Calculated properties

rhombohedral BaTiO₃, +3% shear strain between [0001] and [11-20]; rigid-ion Morse (force field) (remark: doubtful); energy relative to the unstrained structure: 2.733 meV/atom; shear stress τ: 2.277 GPa
InSe, sheet; LDA (remark: without LO-TO splitting); maximum zone-center phonon frequency (no LO-TO splitting): 235 1/cm
CsInS₂ (I4/mcm); GGA-PBEsol; effective mass of electrons: 0.29 mₑ
SrPbHfTiO₆ (Pmmm); PET-OMAD-S+D3(BJ) (machine-learned potential); mean atomic volume: 13 Å³ per atom
B₂Al₂Sb₃As (R3m); PET-OMAD-S (machine-learned potential); mean atomic volume: 22 Å³ per atom
HfZrGe2O8 (P422); GGA-PBEsol; formation enthalpy: -2.7 eV atom⁻¹
Ba₂ZrMoO₆ (Fm3̄m), -2.4% uniaxial strain along [111]; GGA-PBEsol; net magnetization: 0.1 Bohr magnetons per atom
ZrTiO₄ (R3̄m); rigid-ion Morse (force field); mean atomic volume: 11 Å³ per atom
Hf₂Ti₂AlN₃ (P6₃/mmc), +2% biaxial strain in the (0001) plane, other dimensions held; GGA-PBE; density of states within about 0.4 eV of the Fermi energy: 0.329 states/eV per atom; energy relative to the unstrained structure: 13.49 meV/atom; average in-plane normal stress (+ tensile, − compressive): 8.268 GPa
rock-salt MgSe (Fm-3m), +1.2% biaxial strain in the (111) plane; PBE+D4; mean atomic volume: 21 Å³ per atom
SnSi3O8 (Pmm2); r²SCAN; formation enthalpy: -2.5 eV atom⁻¹
SrTiO₃ (R3m); r²SCAN; formation enthalpy: -3.5 eV atom⁻¹; vs observed: SrTiO3 (Pm-3m): formation enthalpy = -398.9 kcal/mol
In₂PAs (P3m1); r²SCAN; mean atomic volume: 27 Å³ per atom
Ga4Al2P3As3 (P3m1), +1% uniaxial strain along [11-20]; PET-OMat-S+D3(BJ) (machine-learned potential); mean atomic volume: 22 Å³ per atom
TiMoN₂ (P3̄m1); rSCAN; mean atomic volume: 10 Å³ per atom
In4SeS3 (Pm), +3.6% shear strain between [001] and [010]; GGA-PBEsol (remark: doubtful: the k-points may have missed a band edge, or a crossing of bands); effective mass of electrons: 0.32 mₑ
Na₂YAuI₆ (Fm3̄m); revPBE; mean atomic volume: 43 Å³ per atom
IrCu₂Al₃ (P4/mmm); GGA-PBEsol; density of states within about 0.2 eV of the Fermi energy: 0.345 states/eV per atom
CdPbO2, sheet, -1% biaxial strain in its plane; PBE+D3 (remark: doubtful); CBM depth below vacuum: 2.4 eV
SnSiO4 (F222), -2% biaxial strain in the (001) plane; PBE+D3(BJ); energy relative to the unstrained structure: 2.469 meV/atom; average in-plane normal stress (+ tensile, − compressive): -1.141 GPa
CrS₂BiO₈ (Aem2); r²SCAN; net magnetization: 0.1 Bohr magnetons per atom
Ga₆P₅As (Pmm2); GGA-PBE; computed lowest direct band-gap energy E_dir: 1.250 eV
LiSrMnF₆ (Cc); PBE+U; computed E_g sampled on the k-grid (possibly larger than the full-zone gap, set to 0 when less than 0.1 eV): 1.79 eV
In₂Sc₅N₇ (I4̄m2); MACE-MPA-0 (machine-learned potential); formation enthalpy: -1.2 eV atom⁻¹